First-principles data

shorted MIM capacitor with a wurtzite Al₀.₆₇Sc₀.₃₃N(0001) dielectric and Mo(110) electrodes, 8 cation planes thick, ordered alloy with zigzag chains of the rarer cation, bcc Mo strained to fit the film, abrupt single-domain model, polarized from bottom to top, with one N moved from the film's outermost layer into the electrode at the top interface, one per 83 Å², neutral cell by RPBE on r2SCAN+rVV10 geometries (remark: not checked against measurements) => energy to transfer that N atom into the electrode 1.87 eV